HSE06 with spin-orbit coupling run on K2Bi2Ta2WO12 [Pc] finished: Rashba-like share of the spin pattern at the bottom of the conduction band (HSE06 hybrid functional) = 50 %, fraction of the CBM spin texture along a single axis (HSE06) = 100 %, HSE06 overall share of conduction-band-edge spins along a single axis = 100 %, valley splitting energy at the top of the valence band with the HSE06 hybrid functional = 0.000 meV, offset of the smallest direct gap above the band gap from the HSE06 hybrid functional with spin-orbit interaction = 0.04 eV